{"formula": "Zr6AgIn", "sg": "Pm-3", "case": "neutral Zr vacancy, 32-atom cell, from the pure elements", "xc": "PET-OMat-S (machine-learned potential)", "E_f [eV]": 2.13}
{"formula": "tetragonal silver tetraiodomercurate(II)", "case": "neutral silver vacancy defect (v_Ag) (site 1 of 2), pure-element reservoirs, 35-atom supercell", "xc": "PET-OMat-S+D3(BJ) (machine-learned potential)", "E_f [eV]": 0.47}